With PET-OMat-S+D3(BJ) (machine-learned potential), we obtain for Sn3Si2C4Ge (P1) an energy of formation of 0.43 eV per atom.